Calculated properties

According to r2SCAN, Y$_2$ScN$_3$ in P$\bar{3}$m1 has a formation energy from the elements of -1.98 eV/atom.
According to r2SCAN, ScSnF7 in P21 has a formation energy from the elements of -3.38 eV/atom.